Calculated properties

Formula, Symmetry, Functional, Remark, Total magnetic moment per atom [μB/atom]
tetragonal Fe2Si2Zr, "I4/mmm, tetragonal", PBEsol, -, 0.00
triclinic C2CrMgO6, "P-1, triclinic", r2SCAN+U+rVV10, -, 0.00
monoclinic CoCuFeNiO4, "P21/c, monoclinic", r2SCAN+U, -, 0.00
monoclinic B3C2MgN, "C2/c, monoclinic", r2SCAN, -, 0.00
tetragonal GeInSb, "I4/mmm, tetragonal", r2SCAN+rVV10, -, 0.00
tetragonal MgNSc, "P4/nmm, tetragonal", r2SCAN+rVV10, -, 0.00
monoclinic BiFe2O6Sb, "Cm, monoclinic", r2SCAN+U, -, 0.00
cubic CaH8Y3, "Pm-3m, cubic", r2SCAN, -, 0.00
monoclinic CuHfO6Y2, "C2/c, monoclinic", r2SCAN, -, 0.00
cubic GeO4Sr3, "Pa-3, cubic", r2SCAN, -, 0.00
tetragonal BiIrO6Sc, "P42nm, tetragonal", r2SCAN+rVV10, -, 0.00
monoclinic Rb4S5W, "P21/m, monoclinic", r2SCAN, -, 0.00
orthorhombic BaO9S3, "Imm2, orthorhombic", HSE06, -, 0.00
monoclinic Ba3CS, "C2/m, monoclinic", r2SCAN, -, 0.02
triclinic Cu3GaO3, "P1, triclinic", r2SCAN, -, 0.01
rhombohedral NiO3Tc, "R-3, rhombohedral", r2SCAN+U, the magnetic order is undecided, 0.00
Ni2MoS5, P3m1, r2SCAN+rVV10, the magnetic order is undecided, 0.02
hexagonal Mn2S3V, "P63/mcm, hexagonal", r2SCAN+rVV10, -, 0.00
tetragonal SiTa4, "P4/mcc, tetragonal", r2SCAN, -, 0.00
rhombohedral Be14Mn3Zr2, "R-3m, rhombohedral", r2SCAN, -, 0.00
trigonal IrTe3, "P-31m, trigonal", r2SCAN+rVV10, -, 0.00
rhombohedral Au3S3Sb, "R3c, rhombohedral", r2SCAN+rVV10, -, 0.00
Y2ReC2, Pnma, r2SCAN, -, 0.00
Ag5S3, P21, r2SCAN+rVV10, -, 0.00
monoclinic Hf3MgMo, "C2/m, monoclinic", r2SCAN, -, 0.00
monoclinic LaSb3TeTh2, "Cc, monoclinic", r2SCAN+rVV10, -, 0.00
monoclinic P4Sb2Zn3, "P2, monoclinic", r2SCAN+rVV10, -, 0.00
PbGeO4, P2/c, r2SCAN, -, 0.00
orthorhombic BeHg3S4, "Pmn21, orthorhombic", r2SCAN+rVV10, -, 0.00
orthorhombic BMnV, "Cmcm, orthorhombic", r2SCAN, -, 0.00
LuBiMn2Si2O10, C2, HSE06, -, 0.00
orthorhombic MnO4TiV, "Imma, orthorhombic", r2SCAN+U, the magnetic order is undecided, 0.29